DFT results

K4Na2TeO6 in P2_1/c was studied in DFT (r2SCAN), where its Te–O nearest-neighbor distance equals 1.96 Å, its Na–O nearest-neighbor distance equals 2.23 Å and its K–O nearest-neighbor distance equals 2.65 Å. La2PTe in R3m was studied in r2SCAN+rVV10, where its free-carrier plasma energy without interband screening equals 2.65 eV, its minimum principal-axis bare plasma energy ħω_p,min equals 1.17 eV, its energy of the lowest plasmon mode equals 14.55 eV, its interband transition threshold equals 0.75 eV, its solar absorptance α_s (opaque) equals 68 % and its luminous transmittance T_lum for a 10 nm thin film equals 59 %.